Computed values

According to DFT (PBEsol), the (0001) surface of elemental iron (Fe) in R-3m (13.5 Å thick) has a nearest-neighbor distance averaged over all atoms of 2.351 Å, a z$_{max}$ − z$_{min}$ of the slab's atomic positions of 11.46 Å and a minimum distance between any two atoms of 2.328 Å.

According to hybrid DFT (HSE06), the (110) surface of ZrMgN$_{2}$ in I4$_{1}$/amd (14.1 Å thick) has a nearest-neighbor distance averaged over all atoms of 2.137 Å, a z$_{max}$ − z$_{min}$ of the slab's atomic positions of 12.43 Å and a minimum distance between any two atoms of 2.062 Å.